First-principles data

[DFT (PBEsol)] Cs₂WTlF₆ [#225]: formation energy = -2.13 eV per atom